| crystal | symmetry | system | functional | result |
|---|---|---|---|---|
| Sc5As4Se | I4/m | - | DFT-PBEsol | electronic density of states near the Fermi level (within about 0.4 eV) 0.234 states/eV per atom |
| W11NbTa4 | P-4m2, no. 115 | neutral Ta vacancy (VTa) (next to 8 W), 32-atom cell | HISS | electronic density of states near the Fermi level (within about 0.4 eV) 0.442 states/eV per atom |
| La2IrIn8 | Cmmm | Zr substituting for La, 1 in 6 | DFT-PBEsol | electronic density of states near the Fermi level (within about 0.4 eV) 0.395 states/eV per atom |
| Mn3NbTi2 | P4/mmm, no. 123 | - | DFT-PBEsol | electronic density of states near the Fermi level (within about 0.4 eV) 0.959 states/eV per atom; spin polarization near E_F -2.20 %; largest local spin magnetic moment μ_spin 0.100 μB |